1. hexagonal intermetallic PdCu3Ga3 in P63/m, #176, (0001)-oriented surface, 10.4 Å film: OFR2 density of states within about 0.2 eV of the Fermi level 0.401 states/eV per atom
2. MgRh2Al in P4/mmm, (110) surface, 6.4 Å film: r2SCAN+SOC (remark: doubtful) density of states within about 0.2 eV of the Fermi level 0.563 states/eV per atom
3. cubic gold indium antimonide AuInSb in F-43m, #216, (110)-oriented surface, 11.8 Å film: DFT (PBEsol) density of states within about 0.2 eV of the Fermi level 0.522 states/eV per atom
4. hexagonal intermetallic Ca5Pb3 in P63/mcm, #193, (10-11)-oriented surface, 5.2 Å film: DFT (r2SCAN) density of states within about 0.2 eV of the Fermi level 0.360 states/eV per atom
5. monoclinic tantalum nickel germanide Ta2NiGe in P21/m, #11, (010)-oriented surface, 7.2 Å film: DFT (PBEsol) density of states within about 0.2 eV of the Fermi level 0.891 states/eV per atom
6. rhombohedral platinum nickel oxide PtNiO2 in R-3m, #166: N12 (remark: not the ground state) density of states within about 0.2 eV of the Fermi level 0.484 states/eV per atom, mean Fermi velocity 3.578 10⁵ m/s, spin polarisation near the Fermi level 64.74 %, largest spin moment on one atom 0.823 μB
7. Ti5FeN6 in C2/m, (010) surface, 13.4 Å film: hybrid DFT (HSE06) (remark: not the ground state) density of states within about 0.2 eV of the Fermi level 0.201 states/eV per atom, spin polarisation near the Fermi level -5.57 %, largest spin moment on one atom 3.580 μB
8. tetragonal intermetallic Ti4RhPd in P4/mmm, #123, (110)-oriented surface, 8.6 Å film: DFT (PBEsol) density of states within about 0.2 eV of the Fermi level 1.279 states/eV per atom
9. cubic intermetallic Ba2AuCu in Fm-3m, #225, (110)-oriented surface, 11.0 Å film: v2-sregTM (remark: doubtful) density of states within about 0.2 eV of the Fermi level 1.093 states/eV per atom
10. MgZrPd2, (110) film, about 9 Å thick, with Sn for the outermost Mg: MS1 (remark: doubtful) density of states within about 0.2 eV of the Fermi level 0.690 states/eV per atom
11. tetragonal strontium palladium silicide SrPd4Si4 in I4/m, #87, (101)-oriented surface, 8.0 Å film: hybrid DFT (HSE06) density of states within about 0.2 eV of the Fermi level 0.264 states/eV per atom
12. monoclinic intermetallic Y3Cu4Zn2 in C2/m, #12, (010)-oriented surface, 8.5 Å film: DFT-LDA density of states within about 0.2 eV of the Fermi level 0.702 states/eV per atom
13. hexagonal intermetallic TiCuAl in P-6m2, #187: hybrid DFT (HSE06) density of states within about 0.2 eV of the Fermi level 0.496 states/eV per atom, mean Fermi velocity 4.239 10⁵ m/s
14. tetragonal intermetallic CaLaZn in I4mm, #107, (110)-oriented surface, 10.2 Å film: SG4 density of states within about 0.2 eV of the Fermi level 1.187 states/eV per atom
15. monoclinic niobium copper telluride NbCuTe2 in P21/m, #11, (001)-oriented surface, 6.9 Å film: r2SCAN+SOC density of states within about 0.2 eV of the Fermi level 0.241 states/eV per atom
16. TaRhAl2 in P4/mmm: DFT (r2SCAN) density of states within about 0.2 eV of the Fermi level 0.294 states/eV per atom
17. MgYPt2 in P4/mmm: TM density of states within about 0.2 eV of the Fermi level 0.306 states/eV per atom
18. trigonal intermetallic Sc2Au3In in P-3m1, #164, (10-10)-oriented surface, 8.2 Å film: hybrid DFT (HSE06) density of states within about 0.2 eV of the Fermi level 0.383 states/eV per atom
19. intermetallic YSc2Cu, thin (110)-oriented layer, about 8 Å thick (on the ordered crystal's own axes), with Li for the outermost Sc: optB88-vdW density of states within about 0.2 eV of the Fermi level 1.127 states/eV per atom
20. V2S3 in R-3c, (11-20) surface, 5.6 Å film: DFT (PBEsol) density of states within about 0.2 eV of the Fermi level 0.803 states/eV per atom
21. monoclinic AsP in C2/m, #12: r2SCAN+D3(BJ) density of states within about 0.2 eV of the Fermi level 0.174 states/eV per atom, mean Fermi velocity 6.102 10⁵ m/s
22. tetragonal intermetallic NbRu3 in I4/mmm, #139, (100)-oriented surface, 5.8 Å film: r2SCAN+SOC density of states within about 0.2 eV of the Fermi level 1.303 states/eV per atom
23. rhombohedral platinum palladium silicide PtPdSi4 in R-3m, #166, (11-20)-oriented surface, 4.1 Å film: DFT (PBEsol) density of states within about 0.2 eV of the Fermi level 0.377 states/eV per atom
24. orthorhombic intermetallic Ir5Rh in Amm2, #38: hybrid DFT (HSE06) density of states within about 0.2 eV of the Fermi level 0.958 states/eV per atom
25. orthorhombic intermetallic Sc2NiIn2Sn4 in Cmmm, #65, (100)-oriented surface, 8.5 Å film: DFT (r2SCAN) density of states within about 0.2 eV of the Fermi level 0.612 states/eV per atom
26. tetragonal intermetallic Au2Sn in I4/mmm, #139, (101)-oriented surface, 10.2 Å film: DFT (PBEsol) density of states within about 0.2 eV of the Fermi level 0.337 states/eV per atom
27. tetragonal intermetallic InAl5 in P4/mmm, #123, (110)-oriented surface, 10.4 Å film: HSE03 density of states within about 0.2 eV of the Fermi level 0.399 states/eV per atom
28. monoclinic TaWS3Te in Cm, #8: mBEEF density of states within about 0.2 eV of the Fermi level 0.491 states/eV per atom
29. Ca6NiAs2 in P-62m, (10-10) surface, 20.4 Å film: DFT (PBEsol) density of states within about 0.2 eV of the Fermi level 0.547 states/eV per atom
30. L12 PtNi3, (111)-oriented surface, 4.2 Å film: HSEsol density of states within about 0.2 eV of the Fermi level 0.420 states/eV per atom, spin polarisation near the Fermi level -33.75 %, largest spin moment on one atom 1.255 μB
31. tetragonal strontium indium nitride SrInN in P4/nmm, #129: r2SCAN+D3(BJ)-ATM density of states within about 0.2 eV of the Fermi level 0.163 states/eV per atom
32. rhombohedral intermetallic MgSc2Hf in R-3m, #166: TM density of states within about 0.2 eV of the Fermi level 1.316 states/eV per atom, mean Fermi velocity 1.713 10⁵ m/s